Calculated properties

When the gas-phase reaction GaMe2(iPr) → GaHMe2 + propene is calculated with transition-state theory on ωB97M(2)//PBE0-D3(BJ) (remark: not checked against measurements), the log10 k∞ (s⁻¹) at 300 °C is -1.1 and the log10 k∞ (s⁻¹) at 400 °C is 1.0.